[PBEsol ΔSCF on r2SCAN+rVV10 geometries] bare TiN(100), surface Ti atom (bonded to 5 N, and to F of the adsorbate; 0.1 Å above the adsorbate-free surface's top heavy atom) beside reacted hexafluorobutadiene (split into C4F5 (on Ti) and F (on Ti)), coverage 0.86 per nm² (remark: its lab check passed, but had no case like this; other products may be lower): Ti 2p3/2 core-level shift with respect to the substrate line = 0.80 eV